PBEsol run on tetragonal ordered Sr0.5Ca0.5F2 (P4/nmm) finished: heat of formation = -4.0 eV per atom
PBE run on cubic VCo3N (Pm-3m) (remark: doubtful) finished: net magnetic moment μ = 0.9 μB/atom
r2SCAN run on hexagonal TaMoSe4 (P-6m2) finished: DOS near EF (about ±0.2 eV) = 0.414 states/eV per atom
rSCAN run on rock-salt ZrC finished: DOS near EF (about ±0.2 eV) = 0.136 states/eV per atom
LAK run on GeSe2 (P42/mnm) finished: DOS near EF (about ±0.2 eV) = 0.289 states/eV per atom
AM05 run on monoclinic ordered Ge0.1875Si0.8125 (Cm), uniaxially strained by -2% along [100] finished: calculated lowest direct band-gap energy E_dir = 0.492 eV
PBE run on tetragonal Zr2TiSiO8 (I-4m2) (remark: without LO-TO splitting) finished: highest Γ-point phonon frequency = 919 cm-1
PBE run on rhombohedral MnP2FeO6 (R3), (0001) biaxial strain, ε = -1% finished: maximum local spin moment = 3.900 μB, energy difference ΔE with respect to the unstrained lattice = 0.923 meV/atom, average in-plane stress (tensile positive) = -0.954 GPa
rev-vdW-DF2 run on orthorhombic PAsO4 (Pnma), (100) biaxial strain, ε = -2% finished: energy difference ΔE with respect to the unstrained lattice = 5.143 meV/atom, average in-plane stress (tensile positive) = -3.080 GPa
PBE run on GaAlNAs (Pmm2), +2.25% biaxial strain in the (001) plane finished: average volume per atom = 17 A^3/atom
vdW-DF run on 1T-SnSe2 (P-3m1), (0001) biaxial strain, ε = +1% finished: calculated bandgap = 0.3 eV; vs observed: unstrained SnSe2 (P-3m1): band gap = 1.03 eV
HSE06@PBE run on WTe2, 2D slab, -3% uniaxial strain along the shortest lattice vector (remark: doubtful: the step to a band edge, which was taken from another method's bands, may not hold here) finished: calculated bandgap = 1.6 eV